## NbTiGe2 (Cmmm)
DFT-PBE results
ΔHf: -0.35 eV/atom

## ordered AlAs0.5Sb0.5 (R3m, no. 160)
PET-OMAD-S (machine-learned potential) results
ΔHf: -0.24 eV/atom